Calculated properties

Task: estimate the DFT-r2SCAN result for CaPtF₆ (calcium hexafluoroplatinate) (C2/m).
Answer: first-neighbor distance r(Pt–F) 1.94 Å and first-neighbor distance r(Ca–F) 2.24 Å

Q: What does r²SCAN+rVV10 give for Ag₂InSnSe₄ (Pmn2₁)?
A: The first-neighbor distance r(In–Se) is 2.59 Å, the first-neighbor distance r(Ag–Se) is 2.64 Å and the first-neighbor distance r(Sn–Se) is 2.64 Å.

Q: What does DFT-r2SCAN give for CrNi₃Pd (P-1)?
A: The minimum Ni–Ni interatomic distance is 2.47 Å, the first-neighbor distance r(Cr–Ni) is 2.49 Å and the first-neighbor distance r(Ni–Pd) is 2.56 Å.

Task: estimate the DFT-r2SCAN result for Ag₂Zn(CO₃)₂ (R-3).
Answer: first-neighbor distance r(C–O) 1.29 Å, first-neighbor distance r(Zn–O) 2.09 Å and first-neighbor distance r(Ag–O) 2.38 Å

Task: estimate the r²SCAN+rVV10 result for Gd₃SiSe₂ (Immm).
Answer: first-neighbor distance r(Gd–Si) 2.86 Å and first-neighbor distance r(Gd–Se) 2.91 Å

Task: estimate the DFT-r2SCAN result for SrNiPdAs₂ (I4/mmm).
Answer: first-neighbor distance r(Ni–As) 2.38 Å, first-neighbor distance r(Pd–As) 2.62 Å and first-neighbor distance r(Sr–As) 3.21 Å

Q: What does DFT-r2SCAN give for Ca4Zn2Ga (R-3m)?
A: The first-neighbor distance r(Ca–Zn) is 3.14 Å and the first-neighbor distance r(Ca–Ga) is 3.16 Å.

Q: What does DFT-r2SCAN give for Ca₃Ag₃Sb₂As (P-62m)?
A: The first-neighbor distance r(Ag–As) is 2.86 Å, the first-neighbor distance r(Ag–Sb) is 2.89 Å and the first-neighbor distance r(Ca–As) is 2.97 Å.

Q: What does r²SCAN+rVV10 give for (H₃O)Br·H₂O (P2₁/c)?
A: The first-neighbor distance r(O–H) is 0.98 Å and the first-neighbor distance r(H–Br) is 2.16 Å.

Q: What does r²SCAN+rVV10 give for Cs4NaCe3Te8 (R-3m)?
A: The first-neighbor distance r(Ce–Te) is 3.11 Å, the first-neighbor distance r(Na–Te) is 3.25 Å and the first-neighbor distance r(Cs–Te) is 3.74 Å.

Q: What does DFT-r2SCAN give for RhAu₄ (I4/m)?
A: The minimum Au–Au interatomic distance is 2.84 Å and the first-neighbor distance r(Rh–Au) is 2.85 Å.

Task: estimate the DFT-r2SCAN result for KYP₄O₁₂ (potassium yttrium polyphosphate) (P2₁).
Answer: first-neighbor distance r(P–O) 1.48 Å, first-neighbor distance r(Y–O) 2.28 Å and first-neighbor distance r(K–O) 2.75 Å

Q: What does DFT-r2SCAN give for Zr₂Ti₂In (I4/mmm)?
A: The minimum Ti–Ti interatomic distance is 2.88 Å, the minimum In–In interatomic distance is 3.05 Å and the minimum Zr–Zr interatomic distance is 3.05 Å.

Q: What does DFT-r2SCAN give for Sc₃HgO (Pm-3m)?
A: The first-neighbor distance r(Sc–O) is 2.20 Å and the first-neighbor distance r(Sc–Hg) is 3.11 Å.

Q: What does DFT-r2SCAN give for Y₆Fe₂Au (Immm)?
A: The minimum Fe–Fe interatomic distance is 2.17 Å, the first-neighbor distance r(Y–Fe) is 2.85 Å and the first-neighbor distance r(Y–Au) is 3.06 Å.

Q: What does r²SCAN+rVV10 give for Rb₂Zn₂Te₃ (C2/m)?
A: The first-neighbor distance r(Zn–Te) is 2.51 Å and the first-neighbor distance r(Rb–Te) is 3.48 Å.

Task: estimate the DFT-r2SCAN result for Rb2PdO2 (Immm).
Answer: first-neighbor distance r(Pd–O) 2.07 Å and first-neighbor distance r(Rb–O) 2.88 Å

Q: What does r²SCAN+rVV10 give for Eu₄BiI₅ (C2/m)?
A: The first-neighbor distance r(Eu–Bi) is 3.22 Å and the first-neighbor distance r(Eu–I) is 3.23 Å.

Q: What does r²SCAN+rVV10 give for NaTl₂CaBr₅ (Cmc2₁)?
A: The first-neighbor distance r(Na–Br) is 2.73 Å, the first-neighbor distance r(Ca–Br) is 2.87 Å and the first-neighbor distance r(Tl–Br) is 3.21 Å.

Q: What does DFT-r2SCAN give for Y₂Pt₃Ga₅ (Cmc2₁)?
A: The first-neighbor distance r(Pt–Ga) is 2.53 Å, the first-neighbor distance r(Y–Pt) is 2.85 Å and the first-neighbor distance r(Y–Ga) is 2.98 Å.

Task: estimate the DFT-r2SCAN result for Sr2Ir4Ga3Ge (P-4m2).
Answer: first-neighbor distance r(Ir–Ga) 2.50 Å, first-neighbor distance r(Ir–Ge) 2.50 Å and first-neighbor distance r(Sr–Ir) 3.25 Å

Q: What does DFT-r2SCAN give for MoSi (Pnma)?
A: The first-neighbor distance r(Mo–Si) is 2.43 Å.

Task: estimate the DFT-r2SCAN result for Bi₂ScO₆ (P321).
Answer: first-neighbor distance r(Bi–O) 2.09 Å and first-neighbor distance r(Sc–O) 2.09 Å

Task: estimate the DFT-r2SCAN result for Li₂HPO₄ (dilithium hydrogen phosphate) (Pmn2₁).
Answer: first-neighbor distance r(H–O) 0.98 Å, first-neighbor distance r(P–O) 1.51 Å and first-neighbor distance r(Li–O) 1.91 Å

Q: What does DFT-r2SCAN give for V₆WAl (Amm2)?
A: The minimum V–V interatomic distance is 2.53 Å, the first-neighbor distance r(V–W) is 2.61 Å and the first-neighbor distance r(V–Al) is 2.62 Å.

Task: estimate the DFT-r2SCAN result for V₂Pd₅Pt₅ (C2/m).
Answer: first-neighbor distance r(V–Pt) 2.67 Å, minimum Pt–Pt interatomic distance 2.68 Å, first-neighbor distance r(Pd–Pt) 2.71 Å and first-neighbor distance r(V–Pd) 2.71 Å

Q: What does DFT-r2SCAN give for MgHfAu₂ (P4/mmm)?
A: The first-neighbor distance r(Mg–Au) is 2.86 Å and the first-neighbor distance r(Hf–Au) is 2.92 Å.

Task: estimate the r²SCAN+rVV10 result for Sn2AsTe (P-3m1).
Answer: first-neighbor distance r(Sn–As) 2.82 Å and first-neighbor distance r(Sn–Te) 3.07 Å

Task: estimate the DFT-r2SCAN result for NdCu₆O₈Cl (Fm-3m).
Answer: first-neighbor distance r(Cu–O) 1.92 Å, first-neighbor distance r(Nd–O) 2.37 Å and first-neighbor distance r(Cu–Cl) 3.28 Å

Task: estimate the r²SCAN+U+rVV10 result for KLiCoCl₄ (P2₁/m).
Answer: first-neighbor distance r(Co–Cl) 2.26 Å, first-neighbor distance r(Li–Cl) 2.37 Å and first-neighbor distance r(K–Cl) 3.06 Å

Task: estimate the r²SCAN+rVV10 result for Hg2InSe (C2/m).
Answer: first-neighbor distance r(In–Se) 2.66 Å, first-neighbor distance r(Hg–In) 2.72 Å and minimum Hg–Hg interatomic distance 3.15 Å

Q: What does r²SCAN+rVV10 give for Y₃Se₂S₂ (C2/m)?
A: The first-neighbor distance r(Y–S) is 2.76 Å and the first-neighbor distance r(Y–Se) is 2.81 Å.